Q: What does PBE+D3(BJ) give for AgAlOSe (R3m)?
A: The density of states within about 0.2 eV of the Fermi level is 0.296 states/eV per atom and the mean Fermi velocity is 8.026 10⁵ m/s.

Task: estimate the PET-MAD-S 1.6 (machine-learned potential) result for GeSc2SeTe3 (Imm2) (at 3 GPa).
Answer: volume 26.4 Å³ per atom

Task: estimate the MACE-MPA-0 (machine-learned potential) result for ordered NiGe₀.₂₅Si₀.₇₅ (R3) ((0001) in-plane biaxial strain of +3%, no out-of-plane cell relaxation).
Answer: energy relative to the unstrained cell 22.48 meV/atom and mean in-plane stress, positive in tension 9.321 GPa

Q: What does PBEsol give for GeN₂OSi (Cm) (biaxially strained by -1.5% in the (100) plane)?
A: The static dielectric constant is 6.9.